ZrAg2BaS4 (space group I222) | HSE06 hybrid DFT | high-frequency dielectric constant: 6.03 | index of refraction (n): 2.46 | optical birefringence: 0.076 | reflectivity below the band gap: 0.177 | electronic dipole polarizability: 29.6 Å³ per formula unit
Cu2Th (space group P6/mmm) | r2SCAN meta-GGA | minimum Cu–Cu interatomic distance: 2.52 Å | NN Th–Cu separation: 3.06 Å
SrYAgSe3 (space group Cmcm), holes | r2SCAN+SOC | peak τ-scaled power factor σS²/τ at 300 K under the constraint abs(S) ≥ 100 μV K⁻¹: 5.3 ×10¹⁰ W/(m K² s)
beta-BiKP2Se6 | r2SCAN+rVV10 | largest phonon frequency in the Brillouin zone: 524 cm^-1 | highest zone-centre LO frequency: 524 cm^-1 | DOS-weighted average phonon frequency ωav: 170 cm^-1 | θD (from mean phonon frequency): 326 K | largest gap in the phonon spectrum: 115 cm^-1 | zero-point energy (ZPE): 31.6 meV atom⁻¹